Formula  Space group  System  Method  Remark  Result
zircon-type ZrSiO₄  -  magnesium replacing silicon (Mg(Si))  DFT (r2SCAN)  this charge state isn't settled  distance between Mg and its nearest neighbor O in the +3 charge state 1.84 Å; off-center displacement of Mg (charge state +3) 1.97 Å; distance between Mg and its nearest neighbor O in the +2 charge state 1.83 Å; off-center displacement of Mg (charge state +2) 1.78 Å; distance between Mg and its nearest neighbor O in the +1 charge state 1.83 Å; off-center displacement of Mg (charge state +1) 1.56 Å
hexagonal La₂O₃  No. 164  magnesium replacing lanthanum (Mg(La))  DD-RSH-CAM  this charge state isn't settled  distance between Mg and its nearest neighbor O in the +3 charge state 1.97 Å; off-center displacement of Mg (charge state +3) 0.67 Å
bixbyite In₂O₃  No. 206  magnesium replacing indium (Mg(In)), on the 24d site with 6 O neighbours at a mean 2.19 Å  DD-RSH-CAM  -  distance between Mg and its nearest neighbor O in the +2 charge state 2.05 Å; off-center displacement of Mg (charge state +2) 0.22 Å; distance between Mg and its nearest neighbor O in the +1 charge state 2.07 Å; off-center displacement of Mg (charge state +1) 0.22 Å